DFT results

BiInCs2Br6 in Fm-3m, ε_biax = -2% in the (001) plane; HSE06; density ρ: 4.353 g/cm3; mean nearest-neighbour (NN) spacing: 3.117 Å; shortest Bi–neighbor distance in the first coordination shell: 2.835 Å; longest center-to-vertex distance in the Bi coordination polyhedron: 2.868 Å; εzz (z normal to the (001) plane): 0.566 %
Ni3Co3PtMn in Amm2; PBEsol; density ρ: 11.10 g/cm3; mean nearest-neighbour (NN) spacing: 2.476 Å; cell parameter a: 3.585 Å; b-axis lattice constant: 7.001 Å; c: 7.185 Å; mean distance d_avg of the 12 nearest atoms from the Pt site: 2.527 Å
Ni5In2Sn in I4/mmm; r2SCAN; density ρ: 9.532 g/cm3; mean nearest-neighbour (NN) spacing: 2.630 Å; cell parameter a: 6.181 Å; c: 5.854 Å; mean distance d_avg of the 10 nearest atoms from the Ni site: 2.689 Å
Al2Cu3 in R-3m; r2SCAN; density ρ: 6.202 g/cm3; mean nearest-neighbour (NN) spacing: 2.528 Å; cell parameter a: 2.710 Å; c: 30.90 Å; mean distance d_avg of the 12 nearest atoms from the Al site: 2.695 Å [observed: Al2Cu3 (δ): density 6.25 g/cm³]
Li2MgSiSe4 in I-42m; PBEsol; density ρ: 3.408 g/cm3; mean nearest-neighbour (NN) spacing: 2.383 Å; cell parameter a: 5.672 Å; c: 11.58 Å; mean distance d_avg of the 4 nearest atoms from the Li site: 2.510 Å
MnScNS in P4/mmm; r2SCAN; density ρ: 4.302 g/cm3; mean nearest-neighbour (NN) spacing: 2.357 Å; cell parameter a: 3.333 Å; c: 5.072 Å; mean distance d_avg of the 6 nearest atoms from the Mn site: 2.416 Å
Pd2Ag7 in I4/mmm; r2SCAN; density ρ: 10.67 g/cm3; mean nearest-neighbour (NN) spacing: 2.841 Å; cell parameter a: 2.893 Å; c: 35.97 Å; mean distance d_avg of the 12 nearest atoms from the Pd site: 2.841 Å
Sn2AgAuCu in P3m1; PBEsol; density ρ: 10.12 g/cm3; mean nearest-neighbour (NN) spacing: 2.697 Å; cell parameter a: 4.542 Å; c: 5.563 Å; mean distance d_avg of the 11 nearest atoms from the Cu site: 2.888 Å
LaAg2Ga2 in I4/mmm; r2SCAN; density ρ: 7.800 g/cm3; mean nearest-neighbour (NN) spacing: 2.714 Å; cell parameter a: 4.486 Å; c: 10.45 Å; mean distance d_avg of the 5 nearest atoms from the Ga site: 2.600 Å
SnO2 in P63/mmc; r2SCAN; density ρ: 2.897 g/cm3; mean nearest-neighbour (NN) spacing: 1.914 Å; cell parameter a: 6.253 Å; c: 10.20 Å; mean distance d_avg of the 4 nearest atoms from the Sn site: 1.914 Å [observed: SnO2 (phase not stated): density 6950 kg/m³, or 6.95 g/cm³ (tetragonal)]
Pt6CoFe in I4/mmm; r2SCAN; density ρ: 18.37 g/cm3; mean nearest-neighbour (NN) spacing: 2.667 Å; cell parameter a: 3.865 Å; c: 15.55 Å; mean distance d_avg of the 12 nearest atoms from the Co site: 2.675 Å
ZnTa2 in Fmmm; r2SCAN; density ρ: 14.04 g/cm3; mean nearest-neighbour (NN) spacing: 2.788 Å; cell parameter a: 3.564 Å; b-axis lattice constant: 4.316 Å; mean distance d_avg of the 12 nearest atoms from the Zn site: 2.876 Å
MgNi2Si3 in I4/mmm; r2SCAN; density ρ: 4.411 g/cm3; mean nearest-neighbour (NN) spacing: 2.349 Å; cell parameter a: 3.822 Å; c: 23.29 Å; mean distance d_avg of the 16 nearest atoms from the Mg site: 2.966 Å
Nb2NaKS6 in Cm; PBEsol; density ρ: 3.300 g/cm3; mean nearest-neighbour (NN) spacing: 2.467 Å; cell parameter a: 8.772 Å; b-axis lattice constant: 8.781 Å; c: 5.752 Å; angle between the a and c axes of the conventional cell: 90.36 deg
NbNaO2 in P-6m2; HSE06; density ρ: 5.563 g/cm3; mean nearest-neighbour (NN) spacing: 2.195 Å; cell parameter a: 2.927 Å; c: 5.950 Å; mean distance d_avg of the 3 nearest atoms from the O site: 2.135 Å
Rh4LaCaGe4 in P4/mmm; PBEsol; density ρ: 8.187 g/cm3; mean nearest-neighbour (NN) spacing: 2.591 Å; cell parameter a: 4.138 Å; c: 10.44 Å; mean distance d_avg of the 4 nearest atoms from the Rh site: 2.440 Å
Fr3HI2 in P-3m1; HSE06; density ρ: 4.778 g/cm3; mean nearest-neighbour (NN) spacing: 3.711 Å; cell parameter a: 5.287 Å; c: 13.26 Å; mean distance d_avg of the 6 nearest atoms from the I site: 3.917 Å
TiMo6Cr in Cmmm; r2SCAN; density ρ: 9.290 g/cm3; mean nearest-neighbour (NN) spacing: 2.687 Å; cell parameter a: 6.240 Å; b-axis lattice constant: 8.796 Å; c: 4.401 Å; mean distance d_avg of the 8 nearest atoms from the Ti site: 2.706 Å
Li3CsS2 in P-4m2; PBEsol; density ρ: 2.600 g/cm3; mean nearest-neighbour (NN) spacing: 2.764 Å; cell parameter a: 4.594 Å; c: 6.592 Å; mean distance d_avg of the 4 nearest atoms from the Li site: 2.764 Å
Pt5HfY4 in P4/mmm; r2SCAN; density ρ: 12.18 g/cm3; mean nearest-neighbour (NN) spacing: 2.944 Å; cell parameter a: 3.434 Å; c: 17.45 Å; d_avg (Pt site to first-shell neighbours): 3.164 Å
Co6BGa2 in P-62m, collinear AFM, moments changing sign from one (0001) plane to the next; PBEsol; density ρ: 8.940 g/cm3; mean nearest-neighbour (NN) spacing: 2.228 Å
Cu3SbTe4 in C2/m; r2SCAN; density ρ: 7.120 g/cm3; mean nearest-neighbour (NN) spacing: 2.696 Å; cell parameter a: 11.16 Å; b-axis lattice constant: 8.133 Å; c: 4.232 Å; angle between the a and c axes of the conventional cell: 91.73 deg
AlIn4P3As2 in I-4m2; r2SCAN; density ρ: 4.722 g/cm3; mean nearest-neighbour (NN) spacing: 2.533 Å; cell parameter a: 4.173 Å; c: 29.44 Å; mean distance d_avg of the 4 nearest atoms from the As site: 2.552 Å
C6H3I3 in C2/c; HSE06+D3; density ρ: 3.119 g/cm3; mean nearest-neighbour (NN) spacing: 1.410 Å; cell parameter a: 10.40 Å; b-axis lattice constant: 12.60 Å; c: 7.408 Å; angle between the a and c axes of the conventional cell: 89.14 deg